Simulation summary

At the r²SCAN level, Ag on Al's site in Ru2Al3 (I4/mmm) (the lowest of the inequivalent sites) shows a q_Bader(Ag) of -0.89 e, a local magnetic moment on Ag of 0 μ_B, a relaxation volume ΔV_rel of 3.6 Å^3, a shortest Ag-Al interatomic distance of 2.58 Å and a shortest Ag-Ru interatomic distance of 2.70 Å.
At the r²SCAN level, Ag interstitial in a-HfSiO₄ (charge +1, mean over cells) (remark: a learned potential made the glass) shows a Bader charge of silver (Ag) at the beginning of the diffusion hop of 0.73 e, a total magnetic moment in the initial state of migration of 0.0 μ_B, a d_NN(Ag) in the initial state of migration of 2.37 Å and a network deformation energy of the glass in the initial configuration of the diffusion hop of 0.35 eV.
At the r²SCAN level, an interstitial Ag atom in fluorinated silicate glass (SiOF) containing 7% F (charge 0, mean over cells) (remark: the glass is a bond-switching model) shows a Bader charge of silver (Ag) at the beginning of the diffusion hop of 0.12 e, a total magnetic moment in the initial state of migration of 1 μ_B, a d_NN(Ag) in the initial state of migration of 3.09 Å and a network deformation energy of the glass in the initial configuration of the diffusion hop of 0.01 eV.
At the r²SCAN level, a single Ag impurity atom in a bond-switched amorphous SiO₂ network at ordinary density (charge 0, mean over cells) (remark: the glass is a bond-switching model) shows an Ag Bader charge, transition-state configuration of migration of 0.16 e, a total magnetic moment at the transition state of migration of 1 μ_B, a nearest-neighbour distance of Ag at the migration saddle point of 2.56 Å and a glass strain energy at the top of the migration barrier of 0.20 eV.
At the r²SCAN level, Ag interstitial in a-AlN (charge +1, mean over cells) (remark: a learned potential made the glass) shows an Ag Bader charge, transition-state configuration of migration of 0.11 e, a total magnetic moment at the transition state of migration of 0.0 μ_B, a nearest-neighbour distance of Ag at the migration saddle point of 2.18 Å and a glass strain energy at the top of the migration barrier of 2.25 eV.
According to r²SCAN, Ag_Al in Ti₂AlN (P6₃/mmc) has a q_Bader(Ag) of -1.48 e, a local magnetic moment on Ag of 0 μ_B, a relaxation volume ΔV_rel of 3.3 Å^3, a shortest Ag-Ti interatomic distance of 2.86 Å and a shortest Ag-Al interatomic distance of 2.94 Å.
According to r2SCAN on r2SCAN+rVV10 geometries, a surface Ag atom (bonded to 9 Ag, and to Cl and Mo of the adsorbate; level with the adsorbate-free surface's top heavy atom) beside the adsorbed product of the step MoCl5 → MoCl4* + Cl* on bare Ag(111) surface (coverage 0.87 per nm²) (remark: may be in another magnetic state; the product may have lower forms) has a Bader charge on Ag in the ground state of 0.12 e.